Q: What does vdW-DF give for Hf₂NiCu₃Al₂(112̄0) (space group P3m1, trigonal) (6.2 Å thin film) (remark: doubtful: it includes the strain energy of another functional's geometry)?
A: The E_surf is 1.88 J/m2.

Task: estimate the HISS result for SrAu₃Sn₂(001) (space group C2/m, monoclinic) (13.2 Å thin film) (remark: doubtful: it includes the strain energy of another functional's geometry).
Answer: E_surf 0.62 J/m2

Task: estimate the r2SCAN+rVV10 result for alpha-cristobalite germanium(IV) oxide(100) (12.5 Å thin film).
Answer: E_surf 0.68 J/m2

Q: What does r2SCAN meta-GGA give for CaCu₉Cd₂(100) (space group P4/mbm, tetragonal) (4.1 Å thin film)?
A: The E_surf is 1.39 J/m2.

Q: What does DFT-LDA give for Au₆Zn₈Ga(101̄1) (space group R3̄, rhombohedral) (11.9 Å thin film) (remark: doubtful: it includes the strain energy of another functional's geometry)?
A: The E_surf is 1.09 J/m2.

Q: What does r2SCAN meta-GGA give for Y₂GeAs(001) (space group Cmcm, orthorhombic) (6.0 Å thin film)?
A: The E_surf is 1.33 J/m2.

Q: What does MEAM (force field) give for Pd₃Cu₇(100) (space group C2/m, monoclinic) (19.3 Å thin film)?
A: The E_surf is 1.69 J/m2.

Task: estimate the r2SCAN meta-GGA result for Zr₆Mn₇(101̄1) (space group R3̄m, rhombohedral) (12.5 Å thin film).
Answer: E_surf 2.34 J/m2